DFT results

[PET-MAD-S 1.6 (machine-learned potential)] tetragonal Mo4W2TaTi (P4/mmm): shear modulus (Hill average) = 87.70 GPa, Young's modulus (Hill average) = 228.2 GPa, elastic constant C11 = 304.5 GPa, elastic constant C12 = 144.9 GPa, elastic constant C13 = 124.1 GPa, elastic constant C33 = 327.1 GPa
[PET-OMAD-S+D3(BJ) (machine-learned potential)] tetragonal Mg2GeSiN4 (I-4): volume = 11.0 Å³ per atom
[DFT-r2SCAN] orthorhombic CuPdLa2 (Amm2): density of states within about 0.2 eV of the Fermi level = 0.941 states/eV per atom, mean Fermi velocity = 3.511 10⁵ m/s
[PBEsol+DMFT] rhombohedral TiHfMg2O6 (R3): largest lasting moment of a d shell in the paramagnet = 0.000 μB, largest instantaneous moment of a d shell = 1.170 μB